DFT results

- a-GeSe₂, one CH4 molecule, at the bottleneck in one periodic cell, closest contact 2.77 Å between H of the gas and Se of the glass, opening centred 2.25 Å from the nearest atom of the undisturbed structure: r2SCAN+rVV10 (remark: a learned potential made the glass) jump distance 7.2 Å, maximum host-atom displacement between the endpoints of the migration step 0.5 Å, single-hop migration barrier from the shallower site (coarser settings) 0.84 eV, ΔE‡ for that one hop from the deeper to the shallower site (coarser settings) 1.01 eV
- hydrogenated amorphous silicon carbide (SiC:H) with 42% H (modelled as Si40C44H60), one HCl molecule, at one cell's bottleneck, in a ring of 9 Si and 9 C atoms, centred 1.63 Å from the nearest atom of the undisturbed glass, closest contact H to H 1.46 Å: r2SCAN+rVV10 (remark: the glass is a bond-switching model; for the intact gas, which may also react with the glass) jump distance 6.4 Å, maximum host-atom displacement between the endpoints of the migration step 1.1 Å, single-hop migration barrier from the shallower site (coarser settings) 1.46 eV, ΔE‡ for that one hop from the deeper to the shallower site (coarser settings) 2.69 eV
- a-Na₂Si₂O₅, one triplet O2 molecule, bottleneck of one cell, d(center–nearest atom) = 0.59 Å in the unperturbed host, guest–host d_min = 2.21 Å for O···O: r2SCAN+rVV10 (remark: a learned potential made the glass; bonds of the glass change; the search can miss sites where the gas takes an electron or reacts; a lower path may be missing) jump distance 0.7 Å, maximum host-atom displacement between the endpoints of the migration step 1.9 Å, single-hop migration barrier from the shallower site (coarser settings) 0.20 eV, ΔE‡ for that one hop from the deeper to the shallower site (coarser settings) 0.28 eV
- a-InGaZnO₄, one Ar atom, at the bottleneck in one periodic cell, closest contact 2.70 Å between Ar of the gas and In of the glass, opening centred 0.75 Å from the nearest atom of the undisturbed structure: r2SCAN+rVV10 (remark: a learned potential made the glass; bonds of the glass change; the gas only turns or shifts at the saddle; a lower path may be missing) jump distance 0.4 Å, maximum host-atom displacement between the endpoints of the migration step 2.4 Å, single-hop migration barrier from the shallower site (coarser settings) 1.12 eV, ΔE‡ for that one hop from the deeper to the shallower site (coarser settings) 1.49 eV